Within DFT (r2SCAN), AlCu₂Zr₅ (I4/mmm) is found to have a lattice parameter along the a axis of 4.330 Å, a unit-cell edge length c of 16.26 Å, a theoretical density of 6.649 g cm⁻³, an average nearest-neighbor distance ⟨dNN⟩ of 2.889 Å and a minimum interatomic distance of 2.832 Å.
Within DFT (r2SCAN), a Sb_Sn center in SnPbS₂ (P-1) (on 1 of 8 sublattice sites) (remark: doubtful: the cells may differ in a second way, such as a distortion that only some of them made, so their differences needn't come from the stated change) is found to have a lattice parameter along the a axis of 4.227 Å, a cell parameter along the b axis of 7.375 Å, a unit-cell edge length c of 7.179 Å, an average bond length at the dopant site (6 nearest neighbors) of 2.877 Å and a volumetric strain based on volume per atom of 2.989 %.
Hf₄Y₂C₃N₃ (P2/m) was studied in DFT (r2SCAN), where its lattice parameter along the a axis equals 5.721 Å, its cell parameter along the b axis equals 3.308 Å, its unit-cell edge length c equals 8.215 Å, its theoretical density equals 10.36 g cm⁻³, its average nearest-neighbor distance ⟨dNN⟩ equals 2.303 Å and its conventional-cell β equals 90.10 °.
Nb substituting for V in VAu3 (Pmmn) (1 in 8) was studied in DFT (PBEsol), where its lattice parameter along the a axis equals 4.658 Å, its cell parameter along the b axis equals 5.841 Å, its unit-cell edge length c equals 4.818 Å, its average bond length at the dopant site (12 nearest neighbors) equals 2.855 Å and its volumetric strain based on volume per atom equals 0.536 %.
Within DFT (r2SCAN), Cs substituting for K in KGaH (C2/m) (1 in 24) is found to have a lattice parameter along the a axis of 8.109 Å, a cell parameter along the b axis of 4.705 Å, a unit-cell edge length c of 7.384 Å, an average bond length at the dopant site (4 nearest neighbors) of 2.867 Å and a volumetric strain based on volume per atom of 1.166 %.
A Ge_Ga center (site 2 of 2) in Al₅Ga₄Zn (P-1) (on 1 of 20 sublattice sites) was studied in DFT (PBEsol), where its lattice parameter along the a axis equals 2.904 Å, its cell parameter along the b axis equals 2.880 Å, its unit-cell edge length c equals 19.65 Å, its average bond length at the dopant site (12 nearest neighbors) equals 2.883 Å and its volumetric strain based on volume per atom equals 0.134 %.
An Y_Ca center in calcium scandium oxide (Cmcm) (on 1 of 6 sublattice sites) was studied in DFT (r2SCAN), where its lattice parameter along the a axis equals 3.110 Å, its cell parameter along the b axis equals 10.27 Å, its unit-cell edge length c equals 10.34 Å, its average bond length at the dopant site (6 nearest neighbors) equals 2.338 Å and its volumetric strain based on volume per atom equals -0.316 %.
An Au_Si center in ringwoodite (dimagnesium silicate) (on 1 of 8 sublattice sites) was studied in DFT (r2SCAN), where its lattice parameter along the a axis equals 8.142 Å, its average bond length at the dopant site (4 nearest neighbors) equals 2.019 Å and its volumetric strain based on volume per atom equals 3.010 %.